Q: What does r2SCAN+rVV10 give for the Rh(111)/baddeleyite-structured HfO2(111) interface?
A: The metal–substrate distance is 1.73 Å.

Q: What does r2SCAN+rVV10 give for the Au(111)/Na2O(111) interface?
A: The metal–substrate distance is 2.81 Å.

Task: estimate the r2SCAN+rVV10 result for the Ni(111)/CuAlO2(01−12) interface.
Answer: metal–substrate distance 2.00 Å

Task: estimate the r2SCAN+rVV10 result for the CuZn(110)/Sc2O3(110) interface.
Answer: metal–substrate distance 2.17 Å

Task: estimate the r2SCAN+rVV10 result for the Tl(0001)/K-terminated KMgF3(001) interface.
Answer: metal–substrate distance 3.28 Å

Q: What does r2SCAN+rVV10 give for the Na(110)/Sr2TiO4(001) interface?
A: The metal–substrate distance is 2.53 Å.

Q: What does r2SCAN+rVV10 give for the Pt(111)/PbF2(111) interface?
A: The metal–substrate distance is 2.16 Å.

Task: estimate the r2SCAN+rVV10 result for the Pb(111)/SrO-terminated SrTiO3(001) interface.
Answer: metal–substrate distance 3.02 Å

Q: What does r2SCAN+rVV10 give for the Ni(111)/NaCl(110) interface?
A: The metal–substrate distance is 2.46 Å.

Task: estimate the r2SCAN+rVV10 result for the Pt(001)/CaZrO3(001) interface.
Answer: metal–substrate distance 1.94 Å

Task: estimate the r2SCAN+rVV10 result for the Pt3Sn(111)/polar orthorhombic hafnia-structured ZrO2(110) interface.
Answer: metal–substrate distance 2.22 Å

Q: What does r2SCAN+rVV10 give for the Tl(0001)/α-cristobalite-structured SiO2(101) interface?
A: The metal–substrate distance is 2.82 Å.